Simulation summary

Ta-covered hcp Ru(11-20), coverage of one Ta atom per surface cell, 80 Å² surface supercell | DFT-r2SCAN | avg. Ru-Ta bond length, deposit–substrate 2.58 angstrom
hcp Ru(0001) under a thin melt-quenched Ta layer, layer coverage 26 nm⁻², mean over 2 configurations, surface supercell area 101 Å² | DFT-r2SCAN (remark: a learned potential made the layer) | avg. Ru-Ta bond length, deposit–substrate 2.91 angstrom